## Ca<sub>3</sub>Pb (#221), DFT-r2SCAN optimised crystal structure
r2SCAN + spin-orbit coupling + Boltzmann transport with a constant mean free path results
remark: not checked against measurements; its Fermi surface is small, so slight doping could change this greatly; it has a gap, or nearly one, in some functional, so may be no metal; the lattice has imaginary phonons at 295 K in one or more functionals
transverse orbital magnetoresistance Δρ/ρ (averaged over three axes, with field times mean free path at 100 T nm): 4.0 %
transverse orbital magnetoresistance Δρ/ρ (averaged over three axes, with field times mean free path at 1000 T nm): 150 %
longitudinal orbital magnetoresistance Δρ/ρ (averaged over three axes, with field times mean free path at 100 T nm): 1.5 %
longitudinal orbital magnetoresistance Δρ/ρ (averaged over three axes, with field times mean free path at 1000 T nm): 9.3 %

## Pd5GaP (P4/mmm), r2SCAN structure
r2SCAN + spin-orbit coupling + Boltzmann transport with a constant mean free path results
remark: not checked against measurements; the lattice has imaginary phonons at 295 K in one or more functionals
transverse orbital magnetoresistance Δρ/ρ (averaged over three axes, with field times mean free path at 100 T nm): 0.81 %
transverse orbital magnetoresistance Δρ/ρ (averaged over three axes, with field times mean free path at 1000 T nm): 36 %
longitudinal orbital magnetoresistance Δρ/ρ (averaged over three axes, with field times mean free path at 100 T nm): 0.22 %
longitudinal orbital magnetoresistance Δρ/ρ (averaged over three axes, with field times mean free path at 1000 T nm): 8.6 %

## BiPd2O4 (P-1), r2SCAN structure, axes a < b < c
PBEsol + Boltzmann transport with a constant mean free path results
remark: not checked against measurements; it has a gap, or nearly one, in some functional, so may be no metal
transverse orbital magnetoresistance Δρ/ρ (averaged over three axes, with field times mean free path at 100 T nm): 1.4 %
transverse orbital magnetoresistance Δρ/ρ (averaged over three axes, with field times mean free path at 1000 T nm): 48 %
longitudinal orbital magnetoresistance Δρ/ρ (averaged over three axes, with field times mean free path at 100 T nm): 0.85 %
longitudinal orbital magnetoresistance Δρ/ρ (averaged over three axes, with field times mean free path at 1000 T nm): 24 %

## K<sub>3</sub>Au<sub>5</sub>Pb (#74), r²SCAN geometry, a < c < b setting
LAK + Boltzmann transport with a constant mean free path results
remark: not checked against measurements
transverse orbital magnetoresistance Δρ/ρ (averaged over three axes, with field times mean free path at 100 T nm): 3.5 %
transverse orbital magnetoresistance Δρ/ρ (averaged over three axes, with field times mean free path at 1000 T nm): 88 %
longitudinal orbital magnetoresistance Δρ/ρ (averaged over three axes, with field times mean free path at 100 T nm): 2.3 %
longitudinal orbital magnetoresistance Δρ/ρ (averaged over three axes, with field times mean free path at 1000 T nm): 38 %

## Hf<sub>6</sub>PtAl<sub>2</sub> (#189), DFT-r2SCAN optimised crystal structure
r2SCAN + Boltzmann transport with a constant mean free path results
remark: not checked against measurements
transverse orbital magnetoresistance Δρ/ρ (averaged over three axes, with field times mean free path at 100 T nm): 1.1 %
transverse orbital magnetoresistance Δρ/ρ (averaged over three axes, with field times mean free path at 1000 T nm): 34 %
longitudinal orbital magnetoresistance Δρ/ρ (averaged over three axes, with field times mean free path at 100 T nm): 0.70 %
longitudinal orbital magnetoresistance Δρ/ρ (averaged over three axes, with field times mean free path at 1000 T nm): 18 %

## NbPt<sub>3</sub> (#59), r²SCAN geometry, a < c < b setting
HSE06 + Boltzmann transport with a constant mean free path results
remark: not checked against measurements
transverse orbital magnetoresistance Δρ/ρ (averaged over three axes, with field times mean free path at 100 T nm): 1.3 %
transverse orbital magnetoresistance Δρ/ρ (averaged over three axes, with field times mean free path at 1000 T nm): 41 %
longitudinal orbital magnetoresistance Δρ/ρ (averaged over three axes, with field times mean free path at 100 T nm): 0.64 %
longitudinal orbital magnetoresistance Δρ/ρ (averaged over three axes, with field times mean free path at 1000 T nm): 14 %

## Cu<sub>2</sub>ZnGeTe<sub>4</sub> (#121), DFT-r2SCAN optimised crystal structure
r2SCAN + spin-orbit coupling + Boltzmann transport with a constant mean free path results
remark: not checked against measurements; without dispersion, so weakly bound layers or chains may lie too far apart; its Fermi surface is small, so slight doping could change this greatly; it has a gap, or nearly one, in some functional, so may be no metal
transverse orbital magnetoresistance Δρ/ρ (averaged over three axes, with field times mean free path at 100 T nm): 3.1 %
transverse orbital magnetoresistance Δρ/ρ (averaged over three axes, with field times mean free path at 1000 T nm): 180 %
longitudinal orbital magnetoresistance Δρ/ρ (averaged over three axes, with field times mean free path at 100 T nm): 0.21 %
longitudinal orbital magnetoresistance Δρ/ρ (averaged over three axes, with field times mean free path at 1000 T nm): 1.8 %

## YIrGe<sub>2</sub> (#71), r2SCAN-optimized geometry with lattice parameters a < b < c
r2SCAN + Boltzmann transport with a constant mean free path results
remark: not checked against measurements
transverse orbital magnetoresistance Δρ/ρ (averaged over three axes, with field times mean free path at 100 T nm): 2.2 %
transverse orbital magnetoresistance Δρ/ρ (averaged over three axes, with field times mean free path at 1000 T nm): 48 %
longitudinal orbital magnetoresistance Δρ/ρ (averaged over three axes, with field times mean free path at 100 T nm): 0.94 %
longitudinal orbital magnetoresistance Δρ/ρ (averaged over three axes, with field times mean free path at 1000 T nm): 19 %